With HSE06 hybrid DFT, we obtain for Ca4Zn2N2AsP [Pm] an average distance from the Ca site to the atoms in its nearest-neighbour shell of 2.478 Å.

Calculations on Ca2NiI [P21/m] with DFT (PBEsol) yield an average distance from the Ca site to the atoms in its nearest-neighbour shell of 2.992 Å.

Calculations on monoclinic ordered Ca3As1.5P0.5 [Cm, #8] with DFT (PBEsol) yield an average distance from the Ca site to the atoms in its nearest-neighbour shell of 3.274 Å.